Calculated properties

amorphous InGaZnO4, O atom (neighbours Ga at 1.83 Å (which has 3 O), Ga at 1.92 Å (5 O), In at 2.17 Å (5 O); 2.92 Å from the defect) at an O vacancy holding one H (charge 0; as H on metal; the missing O was bonded to 1 Ga and 3 Zn; nearest metals Zn at 1.7 Å, Zn at 1.9 Å, Ga at 2.1 Å, Zn at 2.2 Å and In at 3.4 Å) by LAK on r2SCAN geometries (remark: not checked against measurements; a learned potential made the glass; it may ionize in a larger cell; this form is never the stable one in HSE06) -> ¹⁷O isotropic hyperfine coupling constant -40.5 MHz, ¹⁷O hyperfine principal value (smallest in magnitude) -34.4 MHz, ¹⁷O hyperfine principal value (intermediate in magnitude) -34.5 MHz, ¹⁷O hyperfine coupling Azz (largest-magnitude principal value) -52.6 MHz
a-InGaZnO (In:Ga:Zn = 4:2:3), O atom (neighbours Ga at 1.86 Å (which has 3 O), Zn at 2.04 Å (4 O), In at 2.21 Å (5 O), In at 2.29 Å (6 O); 3.42 Å from the defect) at an O vacancy holding one H (charge 0; as H on metal; the missing O was bonded to 1 In, 1 Ga and 2 Zn; nearest metals Zn at 1.8 Å, Ga at 1.9 Å, Zn at 2.1 Å, In at 2.6 Å and Zn at 3.3 Å) by HSE06 on r2SCAN geometries (remark: not checked against measurements; a learned potential made the glass; it may ionize in a larger cell; this form is never the stable one in HSE06) -> ¹⁷O isotropic hyperfine coupling constant -103 MHz, ¹⁷O hyperfine principal value (smallest in magnitude) -94.0 MHz, ¹⁷O hyperfine principal value (intermediate in magnitude) -95.0 MHz, ¹⁷O hyperfine coupling Azz (largest-magnitude principal value) -120 MHz
non-crystalline In-Ga oxide of metal composition In:Ga = 1:2, O atom (neighbours Ga at 1.90 Å (which has 4 O), In at 2.21 Å (5 O), In at 2.21 Å (6 O), In at 2.44 Å (4 O); 3.49 Å from the defect) at an O vacancy holding one H (charge 0; as H on metal; the missing O was bonded to 1 In and 2 Ga; nearest metals Ga at 1.7 Å, In at 2.1 Å, Ga at 2.4 Å, In at 3.0 Å and Ga at 3.6 Å) by LAK on r2SCAN geometries (remark: not checked against measurements; a learned potential made the glass; it may ionize in a larger cell; this form is never the stable one in HSE06) -> ¹⁷O isotropic hyperfine coupling constant -121 MHz, ¹⁷O hyperfine principal value (smallest in magnitude) -107 MHz, ¹⁷O hyperfine principal value (intermediate in magnitude) -107 MHz, ¹⁷O hyperfine coupling Azz (largest-magnitude principal value) -148 MHz